Calculated properties

We ran DFT-r2SCAN on La<sub>3</sub>Ni<sub>3</sub>Ge<sub>2</sub> (Cmcm, No. 63) and found that its ρλ along the worst axis is 48.4 ×10⁻¹⁶ Ω m². When Ba<sub>2</sub>Au<sub>3</sub>InGa<sub>4</sub> (P-4m2, No. 115) is calculated with DFT-r2SCAN, the ρλ along the worst axis is 34.4 ×10⁻¹⁶ Ω m². When LaPt<sub>2</sub>In (P6<sub>3</sub>/mmc, No. 194) is calculated with DFT-r2SCAN, the ρλ along the worst axis is 20.3 ×10⁻¹⁶ Ω m². When SrMg<sub>9</sub>In<sub>3</sub> (C2/m, No. 12) is calculated with DFT-r2SCAN, the ρλ along the worst axis is 22.3 ×10⁻¹⁶ Ω m². When Hf<sub>2</sub>ZrPd<sub>3</sub> (P4/mmm, No. 123) is calculated with DFT-r2SCAN, the ρλ along the worst axis is 27.7 ×10⁻¹⁶ Ω m² and the spin polarization of the current is -1 %. When Sc2AlGe (P21/m) is calculated with DFT-r2SCAN, the ρλ along the worst axis is 47.4 ×10⁻¹⁶ Ω m². When Mg4Pd15Sb (P4/mmm) is calculated with DFT-r2SCAN, the ρλ along the worst axis is 17.6 ×10⁻¹⁶ Ω m². When Ag<sub>2</sub>SnBi (P4/mmm, No. 123) is calculated with DFT-r2SCAN, the ρλ along the worst axis is 14.2 ×10⁻¹⁶ Ω m². When Zr2Cu5Al (Pbam) is calculated with DFT-r2SCAN, the ρλ along the worst axis is 24.7 ×10⁻¹⁶ Ω m². When Sc<sub>3</sub>Ni<sub>3</sub>Ga (Cmcm, No. 63) is calculated with DFT-r2SCAN, the ρλ along the worst axis is 30.1 ×10⁻¹⁶ Ω m². When ScRhPtIn (I-4m2) is calculated with DFT-r2SCAN, the ρλ along the worst axis is 49.5 ×10⁻¹⁶ Ω m². When Ti<sub>2</sub>TaSn (Cmcm, No. 63) is calculated with DFT-r2SCAN, the ρλ along the worst axis is 16.5 ×10⁻¹⁶ Ω m². When Sc3Sb2 (Pnma) is calculated with DFT-r2SCAN, the ρλ along the worst axis is 49.5 ×10⁻¹⁶ Ω m² and the spin polarization of the current is 33 %. We ran DFT-r2SCAN on Sc<sub>4</sub>RuAl (C2/c, No. 15) and found that its ρλ along the worst axis is 26.4 ×10⁻¹⁶ Ω m². When Np<sub>6</sub>PuO<sub>12</sub> (P-1, No. 2) is calculated with r2SCAN+U, the ρλ along the worst axis is 338 ×10⁻¹⁶ Ω m² and the spin polarization of the current is 100 %. When CrRh3 (P63/mmc) is calculated with DFT-r2SCAN, the ρλ along the worst axis is 11.1 ×10⁻¹⁶ Ω m². We ran DFT-r2SCAN on Pd<sub>2</sub>Cu<sub>2</sub>Ag<sub>7</sub> (C2/m, No. 12) and found that its ρλ along the worst axis is 13.6 ×10⁻¹⁶ Ω m². When Ni<sub>5</sub>P<sub>4</sub> (pentanickel tetraphosphide) (P6<sub>3</sub>mc, No. 186) is calculated with DFT-r2SCAN, the ρλ along the worst axis is 31.8 ×10⁻¹⁶ Ω m². We ran DFT-r2SCAN on Mg2Co5GeB2 (P4/mbm) and found that its ρλ along the worst axis is 39.2 ×10⁻¹⁶ Ω m². When BaLa<sub>8</sub>Co<sub>4</sub> (I4/m, No. 87) is calculated with DFT-r2SCAN, the ρλ along the worst axis is 48.7 ×10⁻¹⁶ Ω m². We ran DFT-r2SCAN on CaLaMg<sub>14</sub> (P-6m2, No. 187) and found that its ρλ along the worst axis is 41.8 ×10⁻¹⁶ Ω m². We ran DFT-r2SCAN on CaSc5Zn6 (Immm) and found that its ρλ along the worst axis is 24.0 ×10⁻¹⁶ Ω m². When SrY<sub>4</sub>S<sub>6</sub> (Cmcm, No. 63) is calculated with DFT-r2SCAN, the ρλ along the worst axis is 375 ×10⁻¹⁶ Ω m². We ran DFT-r2SCAN on LaY2Co (Cmcm) and found that its ρλ along the worst axis is 34.9 ×10⁻¹⁶ Ω m². When YScAg<sub>6</sub> (C2/m, No. 12) is calculated with DFT-r2SCAN, the ρλ along the worst axis is 21.1 ×10⁻¹⁶ Ω m². We ran DFT-r2SCAN on Gd3Rh2Ag (P4/mmm) and found that its ρλ along the worst axis is 18.5 ×10⁻¹⁶ Ω m² and its spin polarization of the current is -6 %. When Ca<sub>2</sub>Ni<sub>2</sub>Zn (Immm, No. 71) is calculated with DFT-r2SCAN, the ρλ along the worst axis is 17.6 ×10⁻¹⁶ Ω m². We ran DFT-r2SCAN on V<sub>14</sub>MoRh (P4/mmm, No. 123) and found that its ρλ along the worst axis is 5.68 ×10⁻¹⁶ Ω m² and its spin polarization of the current is 1 %. We ran DFT-r2SCAN on La<sub>5</sub>Sn<sub>3</sub>I (P6<sub>3</sub>/mcm, No. 193) and found that its ρλ along the worst axis is 99.0 ×10⁻¹⁶ Ω m² and its spin polarization of the current is 91 %. When Ca<sub>3</sub>Pt<sub>8</sub>Ga (R3m, No. 160) is calculated with DFT-r2SCAN, the ρλ along the worst axis is 20.5 ×10⁻¹⁶ Ω m². We ran DFT-r2SCAN on Sr<sub>2</sub>MgCu<sub>4</sub>Ga<sub>3</sub> (P-4m2, No. 115) and found that its ρλ along the worst axis is 22.3 ×10⁻¹⁶ Ω m². We ran DFT-r2SCAN on SrMg5Ga2 (Immm) and found that its ρλ along the worst axis is 18.9 ×10⁻¹⁶ Ω m².